According to r2SCAN, AgCu2I4 (space group P-42m) (+1.2% (001) biaxial strain) has a softest optical mode frequency at q = 0 (negative if unstable) of 42.89 1/cm.
According to HSE06+D3, Hf2SnS6 (space group P-3m1) (at 1.5 GPa) has a softest optical mode frequency at q = 0 (negative if unstable) of 21.07 1/cm.
According to PBEsol, Zr2MoAu (space group P4/mmm) (+2.25% [100]/[001] shear strain) (remark: doubtful: differences from other cells or methods may come from unequal k-meshes, smearings or other settings) has a softest optical mode frequency at q = 0 (negative if unstable) of 106.8 1/cm.
At the PET-MAD-S 1.6 (machine-learned potential) level, HfZr4Ga (space group P4/mmm) shows a softest optical mode frequency at q = 0 (negative if unstable) of 59.41 1/cm.
At the rVV10 level, SnIn2Se4 (space group R-3m) shows a softest optical mode frequency at q = 0 (negative if unstable) of -27.83 1/cm.
At the PBEsol level, CdPb4SSe4 (space group I-4m2) shows a softest optical mode frequency at q = 0 (negative if unstable) of -30.73 1/cm.
At the PBEsol level, Ta3Ir2In3 (space group P-62m) shows a softest optical mode frequency at q = 0 (negative if unstable) of 82.40 1/cm, a phonon contribution to the basal-plane electrical resistivity at 300 K of 75.35 μΩ-cm, a ρ_ph(300 K) along c of 59.63 μΩ-cm, an electron-phonon interaction constant lambda of 0.677 and an electronic mean free path ℓ at 300 K of 3.835 nm.
According to HSE06+D3, ordered In0.25Ga0.75Te0.75S0.25 (space group P3m1) (at 2 gigapascals) has a softest optical mode frequency at q = 0 (negative if unstable) of 23.38 1/cm.
At the r2SCAN level, MgCd4Te5 (space group I-4m2) (-2% biaxial strain in the (001) plane) shows a softest optical mode frequency at q = 0 (negative if unstable) of 28.68 1/cm.
According to PBEsol, YIn6GaN8 (space group P3m1) has a softest optical mode frequency at q = 0 (negative if unstable) of 31.47 1/cm, a directionally averaged lattice thermal conductivity κ_L at 300 K of 35.41 W/(m·K), a lattice thermal conductivity perpendicular to the c axis at 300 K of 43.48 W/(m·K), a c-axis κ_lat at 300 K of 19.27 W/(m·K) and an average κ_L at 300 K (isotopically pure) of 35.78 W/(m·K).
At the PBEsol level, Ba2SiS4 (space group Ama2) shows a softest optical mode frequency at q = 0 (negative if unstable) of 37.65 1/cm, an ε_∞ (isotropic average) of 4.893 and a directionally averaged long-wavelength refractive index of 2.212.
At the PBEsol level, CsVCl6 (space group F-43m) shows a softest optical mode frequency at q = 0 (negative if unstable) of 37.77 1/cm and a birefringence Δn (n_e − n_o) of 0.000.